tetragonal caesium pertechnetate (CsTcO4) in #88 by PBE → volume per atom 22.8 Å^3/atom
PuNi in Fd-3m by r²SCAN → volume per atom 15.3 Å^3/atom
hexagonal K3CoO3I in #176 by r2SCAN+U+rVV10 → calculated density 3.21 g/cm^3, E_compound − E_competing phases 39 meV/atom
tetragonal NbMnPt2Sn2 in #122 by PBE → net spin moment 0.67 μB per atom